Computed values

## TiCl4 adsorbed on bare IrO2(110), coverage 0.83 per nm², intact
r²SCAN+rVV10 results
remark: partly dissociated, with a bond stretched by over 18%; the thin slab distorts; at best metastable, as a reacted form is lower in r2SCAN+rVV10
shortest Ti-Ir bond length between adsorbate and surface: 2.50 Å
shortest Cl-Ir bond length between adsorbate and surface: 2.37 Å
largest change in titanium-chlorine bond length on adsorption: 0.446 Å

## TiF4 adsorbed on the bare (111) facet of Ir, undissociated, 0.98 molecules/nm²
vdW-DF2 results
shortest Ti-Ir bond length between adsorbate and surface: 2.56 Å